First-principles data

Within LDA, the (110) surface plane of cubic NiCuAl2 (space group Fm-3m) (6.2 Å thin film) is found to have a work function of 4.89 eV.